formula & space group & system & functional & remark & result \\
\hline
the aqueous cleavage of the Si-N bond of SiF3-N(SiH3)2 (a cluster model of silicon nitride) by F⁻ & - & 2 further explicit waters, etchant at 1 mol/L, associative path & ωB97M-V/C-PCM//B3LYP-D4 & this method missed its lab check; the change with temperature is unreliable; ωB97M-V's Si-N barriers are far below those from measured etch rates & log10 of the pseudo-first-order Eyring rate constant per bond in s⁻¹ at 80 °C and 1 mol/L etchant 4.1 \\
(101) face of α-cristobalite (SiO2) bearing 4.9 single silanols (≡Si–OH) per square nanometre & - & reaction O-BCl2* + N2H4 → O-BCl(NHNH2)* + HCl (co-reactant's ligand exchange; following O-H* + BCl3 → O-BCl2* + HCl; the grafted B is bonded to one O of the surface), A_cell = 1.63 nm² & r2SCAN+rVV10 & not checked against measurements & initial-state adsorption energy ΔE_ads (negative if energetically favourable) -1.77 eV; energy of reaction ΔEr (reactants and products both separated) -0.34 eV; reaction energy from separated reactants to separated products at the most favorable site found -0.75 eV \\
shorted metal-ferroelectric-metal structure of Pca2_1 Hf0.5Zr0.5O2(001) with Ti-terminated TiN(111) as top and bottom electrodes & - & 8 cation planes thick, ordered alloy, rock-salt TiN strained to fit the film, abrupt single-domain model, polarization counted from cubic fluorite, with Zr in place of all the outermost cations at its top interface & PBEsol on r2SCAN+rVV10 geometries & not checked against measurements; electrons in the film probably pin an interface's barrier & shift in the average of the top and bottom electron barriers on switching the polarization from down to up -0.06 eV \\
4H-SiC & P63mc & O on C's site next to interstitial H, 4H polytype, charge -1, on the C site with 4 Si at 1.89 Å, atom: C with 4 Si at 1.84 to 1.89 Å, 2.3 Å from the defect & HSE06 ΔSCF on r2SCAN geometries & such values missed their lab check & C 1s binding energy shift with respect to the corresponding site in the pristine bulk -0.70 eV; C 1s core-level binding energy shift relative to the average over C sites in the perfect crystal -0.72 eV \\
gaseous Co(OH)(CO)2 & - & - & PW6B95-D3(BJ)//ωB97X-D3(BJ) & the singlet is spin-contaminated, so the true gap may be twice this & ΔEST (singlet minus triplet) 34.5 kJ mol⁻¹ \\
reaction Al(CH3)3* → Al(CH3)2* + CH3* on Rh(211) precovered with 1.7 hfac per nm² & - & 1.78 nm² cell, hfac: hexafluoroacetylacetonate & harmonic transition-state theory on r2SCAN+rVV10//rev-vdW-DF2 & the same calculation in rev-vdW-DF2 missed its lab check on clean surfaces' barriers; the layer rearranges into a higher form than its reference, and a lower one may exist; an adsorbed state may be short-lived; it may split as it lands; the layer has a lower arrangement that the search missed; the search may have missed a lower arrangement of the layer; the slab's lower magnetic state isn't used; may be too fast, as any rise to the separated fragments isn't counted & log10 kf(200 °C) in s⁻¹ 6.4; log10 kf(300 °C) in s⁻¹ 7.6; log10 kf(400 °C) in s⁻¹ 8.5 \\
amorphous In-Zn-O with In:Zn = 1:5 & - & Zn atom (bonded to 4 O; 3.90 Å from the defect) at an O vacancy holding one H (charge +1; as H on metal; the missing O was bonded to 4 Zn; nearest metals Zn at 1.9 Å, Zn at 2.0 Å, Zn at 2.1 Å, Zn at 2.1 Å and Zn at 3.5 Å) & LAK on r2SCAN geometries & such values missed their lab check; a learned potential made the glass & ⁶⁷Zn quadrupolar coupling constant C_Q -23.8 MHz \\
titanium digermanide & No. 70 & cleavage fracture on (001) planes, C54, lattice parameters b < a < c, interplanar spacing at the cut 2.19 Å, Ti and Ge in the top layer of each surface & r2SCAN & - & number of broken bonds per unit area 27.6 per nm² \\
monoclinic zirconia & - & Co atom occupying a Zr lattice site, charge 0, spin 5/2, about C1 symmetry, nucleus: O with 2 Zr at 2.02 to 2.03 Å and 1 Co at 2.06 Å, 2.06 Å from the atom with the most spin & r2SCAN on HSE06 geometries & in a test radical the isotropic part was over 25% off the all-electron value & ¹⁷O isotropic hyperfine coupling constant -11.7 MHz; electron–nuclear dipolar coupling constant T for ¹⁷O (A∥ = A_iso + 2T) -4.49 MHz \\
diamond (carbon) & - & substitutional Hf, charge +1, spin 1/2, about Cs symmetry, nucleus: C with 4 C at 1.49 to 1.58 Å and 1 Hf at 2.54 Å, 1.49 Å from the atom with the most spin, mean of 2 alike & r2SCAN on HSE06 geometries & in a test radical the isotropic part was over 25% off the all-electron value & isotropic ¹³C hyperfine coupling constant -4.60 MHz; dipolar ¹³C hyperfine coupling constant T (A∥ = a_iso + 2T) 3.09 MHz \\
wurtzite aluminum nitride & No. 186 & defect pair of a Zr atom occupying an Al lattice site and a N vacancy defect, charge +1, spin 1/2, about Cs symmetry, nucleus: Al with 3 N at 1.86 to 1.90 Å, 3.04 Å from the atom with the most spin, mean of 2 alike & HSE06 & - & ²⁷Al CQ 10.2 MHz; η 0.45; net spin within the atom's Voronoi cell 0.052 electrons; atomic s spin population ρs (PAW sphere) 0.002 electrons; p-projected spin magnetization within the atom's PAW sphere 0.005 electrons; Nd↑ − Nd↓ in the atom's PAW sphere 0.004 electrons \\
(0001) surface of hexagonal La2O3, initially bare, after adsorbing 1.7 HCl per square nanometre & - & 1.20 nm² slab cell & RPBE//r2SCAN+rVV10 & - & vacuum potential energy step change from the unmodified surface, relative to the deep-slab potential 0.41 eV \\
hydroxylated β-Ga2O3(010), with 5.8 terminal OH and 5.8 bridging OH per nm² & - & surface O atom (bonded to 2 Ga, and to Ti of the adsorbate; 1.8 Å below the adsorbate-free surface's top heavy atom) beside the adsorbed product of the step O-H* + Ti(OiPr)4 → O-Ti(OiPr)3* + iPrOH, coverage 0.73 per nm² & r2SCAN on r2SCAN+rVV10 geometries & the product may have lower forms & Bader charge on O in the ground state -1.26 e; Bader charge of O with the core hole (hole charge included) -0.77 e \\
niobium carbide & No. 225 & tensile loading in the [111] direction, uniaxial stress state & r2SCAN & - & volumetric strain at a tensile strain of 1% 0.5 %; volumetric strain at a tensile strain of 2.5% 1.3 %; volumetric strain at a tensile strain of 5% 2.6 %; volumetric strain at a tensile strain of 7.5% 4.0 %; volumetric strain at a tensile strain of 10% 5.3 % \\
amorphous 5:1:6 indium-gallium-zinc oxide & - & In atom (bonded to 4 O; 3.43 Å from the defect) at an O vacancy with one H 3.7 Å away (charge -1; as H on metal; the missing O was bonded to 2 In and 2 Zn; the metals nearest to the vacant site are Zn at 1.8 Å, In at 2.0 Å, Zn at 2.3 Å, In at 2.7 Å and In at 3.4 Å) & r2SCAN & not checked against measurements; a learned potential made the glass; it may ionize in a larger cell; metals trap two of the electrons, and in HSE06 such forms are almost never as stable as charge +1; without the cell's charged background, about 0.2 eV higher per unit of positive charge; with the core hole its sign may differ & initial-state ΔBE(In 1s) vs. the In mean in the defect-free film 0.61 eV; change in the atom's initial-state In 1s binding energy on introducing the defect 0.01 eV \\
monoclinic hafnium oxide & - & defect pair of an Al atom occupying a Hf lattice site and a Ta atom occupying a Hf lattice site, most favourable atomic arrangement for each defect charge & r2SCAN & not checked against measurements & relaxation volume in charge state 0 -7.6 Å3; strain derivative of the formation energy in charge state 0 under tensile biaxial strain in the (001) plane 245 meV/%; formation energy change per unit tensile strain under [100] uniaxial stress, defect charge 0 51 meV/% \\
cubic boron nitride & - & Sn interstitial migration, path: the lowest for long-range travel, charge +2 & PBEsol & a rival form or path lies close; not checked against measurements & migration volume ΔVm = ∂Em/∂P 1.7 Å3; strain derivative of the migration barrier for biaxial strain in the (001) plane (tensile positive), minimum over orientations -151 meV/%; rate of change of the diffusion barrier with equibiaxial tensile strain in the (001) plane, highest value over orientations -12 meV/%; lower limit over orientations of the slope of hopping barrier versus tensile strain, uniaxial loading along [110] -374 meV/%; (∂Em/∂ε)_max over orientations, uniaxial stress along [110], tension positive 351 meV/% \\
rutile tin dioxide & - & Sc atom occupying a Sn lattice site, charge +1, spin 1, about C2v symmetry, nucleus: Sn with 6 O at 2.04 to 2.09 Å, 4.81 Å from the atom with the most spin, mean of 4 alike & PBEsol on HSE06 geometries & not a gapped ground state in this method; the isotropic part lacks core polarization & ¹¹⁹Sn isotropic hyperfine parameter 16.3 MHz; anisotropic ¹¹⁹Sn hyperfine coupling constant b (A∥ = a + 2b) -0.10 MHz \\
HfS2 (P-3m1) with Re on 2.08% of the Hf sites (3.1×10²⁰ cm⁻³) & - & bulk layered crystal, periodic array of neutral dopants, at the undoped r2SCAN+rVV10 lattice, no spin-orbit coupling & TASK on r2SCAN+rVV10 geometries & not checked against measurements; one dopant per cell can't show mixed charge states & number of mobile carriers per dopant in the bands of the host 0.00 \\
sapphire (alumina) & - & defect pair of a C atom occupying an Al lattice site and a Hf atom occupying an Al lattice site, charge +1, spin 1/2, about C3 symmetry, nucleus: C with 3 O at 1.39 Å, part of the defect and with the most spin & HSE06 & this charge is never the stable one & A(¹³C) principal value (smallest in magnitude) 426 MHz; intermediate-magnitude principal value of the ¹³C hyperfine tensor 426 MHz; principal ¹³C hyperfine coupling constant of largest magnitude 656 MHz; core spin-polarisation contribution to the ¹³C Fermi contact term -80.3 MHz \\
polar orthorhombic (Pca21) HfO2 with Er on 6.25% of the cation sites and compensating vacancies on 1.56% of the O sites & - & (111) epitaxial film, 0% biaxial strain, alloy modeled by one Hf30Er2O63 SQS, polarization reversal of 32 formula units along the lowest path found without constraints & r2SCAN+rVV10 & 4f levels left out & transition-state volume per cation 33.94 Å3; computed energy gap (at the transition state) 4.42 eV \\
Co(acac)3 adsorbed on Co/Si-terminated CoSi(100) precovered with 5.1 Cl per nm² & - & 1.56 nm² cell, acac: acetylacetonate & optB88-vdW//rev-vdW-DF2 & the same calculation in rev-vdW-DF2 missed its lab check on clean surfaces; it binds differently on the clean surface & shift in adsorption energy vs. the clean surface (positive if weaker) 1.36 eV \\
interstitial hydrogen in amorphous indium hafnium oxide (In:Hf = 5:1) & - & - & DD-PBE0 & a learned potential made the glass; not checked against measurements; in r2SCAN it would probably ionise first at some sites & standard deviation of the minimum single-jump activation energy across sites (H hopping among metals, charge -1) 0.36 eV \\
Pt(111) slab with a p(2×2) array of O adatoms in threefold fcc positions (¼ monolayer) & - & surface O atom (bonded to 2 Pt, and to Ru of the adsorbate; 0.3 Å above the adsorbate-free surface's top heavy atom) beside the adsorbed product of the step Ru(dmbd)(CO)3 → Ru(dmbd)(CO)2* + CO* (dmbd = 2,3-dimethylbutadiene), θ = 0.94 nm⁻² & r2SCAN on r2SCAN+rVV10 geometries & the program warned about the relaxation's electronic state; the product may have lower forms & Bader charge on O in the ground state -0.78 e; Bader charge of O with the core hole (hole charge included) -0.64 e \\